When a platinum substitutional adjacent to oxygen at an interstitial site in diamond cubic silicon (space group Fd-3m, #227) (charge +1, spin 1/2, about Cs symmetry, nucleus: Si with 4 Si at 2.35 to 2.37 Å, 4.01 Å from the atom with the most spin, mean of 2 alike) is calculated with HSE (remark: probably depends on the cell's size; the isotropic part lacks core polarization), the principal ²⁹Si hyperfine value (smallest in size) is -7.72 MHz, the principal ²⁹Si hyperfine value (middle in size) is -8.64 MHz and the principal ²⁹Si hyperfine value (largest in size) is -20.8 MHz.